α-cristobalite SiO2(101) with 4.9 single silanols per nm², reaction O-SnMe3* + NH3 → O-SnMe2(NH2)* + CH4 (co-reactant's ligand exchange; following O-H* + SnMe4 → O-SnMe3* + CH4; the grafted Sn is bonded to one O of the surface), 1.63 nm² cell
functional: transition-state theory on RPBE//r²SCAN+rVV10
remark: r2SCAN+rVV10 missed its lab check on barriers; a higher saddle may lie on the way
log_10 k(300 °C) for barrier crossing by the adsorbed reactant (k in s⁻¹): -4.3
log_10 k(400 °C) for barrier crossing by the adsorbed reactant (k in s⁻¹): -2.0